non-crystalline SiO2 carrying 4.1 OH per nm² of surface, Br atom (in Br2Sn; bonded to Sn; one of 2 alike) of the adsorbed product of the step O-H* + O-SnBr3* → (O)2SnBr2* + HBr (earlier: SnBr4 binds at O-H and loses Br as HBr), θ = 0.69 nm⁻²
functional: r2SCAN+rVV10
remark: one small patch, and a learned potential made the glass; the surface is metastable, as it has a lower form; the product may have lower forms
bond length d(Br-Sn): 2.43 Å
z coordinate relative to the highest non-hydrogen atom of the slab without adsorbate: 2.5 Å